Computed values

cubic perovskite SrVO3, -1.5% biaxial strain in the (110) plane / SCAN (remark: doubtful) / spin polarisation near the Fermi level 94.06 % / largest spin moment on one atom 1.021 μB
NiBNP [P-6m2], on the lattice of FeBNP / LDA (remark: doubtful: it relaxed to a cell whose proportions differ from the given one's by over 8%) / spin polarisation near the Fermi level 10.24 %
orthorhombic HfVO4 [Pmc2_1], -0.5% uniaxial strain along [001] / LDA (remark: doubtful) / spin polarisation near the Fermi level 45.76 %
rhombohedral Bi2RuFeO6 [R3], +2% biaxial strain in the (0001) plane / PBEsol / spin polarisation near the Fermi level 19.00 % / largest spin moment on one atom 3.610 μB / energy relative to the unstrained cell 7.193 meV/atom / mean in-plane stress, positive in tension 4.961 GPa